Simulation summary

DFT (r2SCAN) predicts that orthorhombic Zr2GeN4 [Pnma] has a cell volume per atom of 11 Å³ per atom.